DFT results

Task: estimate the r2SCAN result for MgGa [Pmma].
Answer: ħω_p (intraband, unscreened) 9.25 eV, smallest principal Drude plasma energy ħω_p 8.63 eV, ħω of the lowest plasmon 13.24 eV, negative of the ratio of the real to the imaginary part of the permittivity at 633 nm 1.8, solar energy absorption of an opaque layer 14 % and VLT (10 nm film) 23 %

Task: estimate the r2SCAN result for LaPdAgSn2 [P4/nmm].
Answer: ħω_p (intraband, unscreened) 4.74 eV, smallest principal Drude plasma energy ħω_p 3.84 eV, ħω of the lowest plasmon 12.07 eV, negative of the ratio of the real to the imaginary part of the permittivity at 633 nm 0.09, solar energy absorption of an opaque layer 44 % and VLT (10 nm film) 32 %

Q: What does r²SCAN+rVV10 give for Co2TaTe6 [C2/m]?
A: The ħω_p (intraband, unscreened) is 1.58 eV, the smallest principal Drude plasma energy ħω_p is 1.00 eV, the ħω of the lowest plasmon is 18.36 eV, the solar energy absorption of an opaque layer is 53 %, the VLT (10 nm film) is 31 % and the hyperbolic window width is 0.00 eV.

Task: estimate the r²SCAN+rVV10 result for Cs2Pd2ThTe4 [C2/m].
Answer: ħω_p (intraband, unscreened) 1.62 eV, smallest principal Drude plasma energy ħω_p 0.38 eV, ħω of the lowest plasmon 10.01 eV, solar energy absorption of an opaque layer 72 %, VLT (10 nm film) 53 % and hyperbolic window width 0.20 eV

Task: estimate the r2SCAN result for Cr5MnSi2 [P-4m2].
Answer: ħω_p (intraband, unscreened) 3.76 eV, ħω of the lowest plasmon 21.65 eV, solar energy absorption of an opaque layer 39 %, VLT (10 nm film) 14 % and average interband dielectric loss factor ε″ over the 800–2500 nm band 40

Task: estimate the r2SCAN result for Ni7Ga2Ge2 [P-6m2].
Answer: ħω_p (intraband, unscreened) 4.85 eV, smallest principal Drude plasma energy ħω_p 2.22 eV, ħω of the lowest plasmon 16.78 eV, negative of the ratio of the real to the imaginary part of the permittivity at 633 nm 0.39, solar energy absorption of an opaque layer 39 % and VLT (10 nm film) 38 %

Task: estimate the r2SCAN result for DyNi10Si2 [P4/nmm].
Answer: ħω_p (intraband, unscreened) 2.48 eV, smallest principal Drude plasma energy ħω_p 2.12 eV, ħω of the lowest plasmon 15.79 eV, negative of the ratio of the real to the imaginary part of the permittivity at 633 nm 0.23, solar energy absorption of an opaque layer 36 % and VLT (10 nm film) 20 %

Task: estimate the r2SCAN result for La2Pt3Ge4Si [P-4m2].
Answer: ħω_p (intraband, unscreened) 3.75 eV, smallest principal Drude plasma energy ħω_p 2.69 eV, ħω of the lowest plasmon 14.49 eV, negative of the ratio of the real to the imaginary part of the permittivity at 633 nm 0.09, solar energy absorption of an opaque layer 42 % and VLT (10 nm film) 25 %